| Compound | Space group | Case | Theory | Result | experiment |
|---|---|---|---|---|---|
| boron nitride | P-6m2 | - | rev-vdW-DF2 | lattice constant a 2.512 angstrom; c 6.518 angstrom; volumetric mass density 2.313 g/cc; avg. NN distance rNN 1.450 angstrom; shortest B–neighbor distance in the first coordination shell 1.450 angstrom; first-shell B bond distance (max.) 1.450 angstrom | a = 2.504, c = 6.674 Å (α-BN, graphite type); BN (zincblende, F-43m): density 3.45 g/cm³ (experimental, not X-ray) |
| β-LiAl | Fd-3m | -2% biaxial strain in the (001) plane | PBEsol | ρ0λ within the basal plane 34.15 10⁻¹⁶ Ω m²; ρ × λ parallel to the c axis 25.58 10⁻¹⁶ Ω m²; total energy per atom referenced to zero strain 2.557 meV per atom; mean in-plane stress (negative in compression) -1.563 GPa | - |
| NiCu2Al | P2/m | - | PET-OMAD-S (machine-learned potential) | G_VRH 55.20 GPa; Young's modulus (Voigt–Reuss–Hill average) 147.5 GPa; ν (Hill average) 0.336; longitudinal sound velocity vl (polycrystalline) 5.436 km/s; transverse acoustic velocity vT in polycrystalline form 2.699 km/s; Debye temperature from elastic wave velocities 397.7 K | - |
| Pt | Fm-3m | at 10 GPa | LDA | density of states within about 0.2 eV of the Fermi energy 1.649 states/eV per atom; average Fermi velocity 4.677 10⁵ m/s; isotropically averaged Drude plasma energy 9.337 eV; ρ × λ (directional average) 3.322 10⁻¹⁶ Ω m² | Pt (Fm-3m) at ambient pressure: plasma energy 5.1 eV |